With r2SCAN, we obtain for Ru substituting for Sc at the Σ3 (112)[1-10] symmetric tilt grain boundary in L1_2 Al₃Sc (solute on the roomiest Sc site, 1.64 nm² of boundary per solute atom) (remark: not checked against measurements) a segregation energy from a substitutional site in bulk Al3Sc (negative if bound) of -0.93 eV.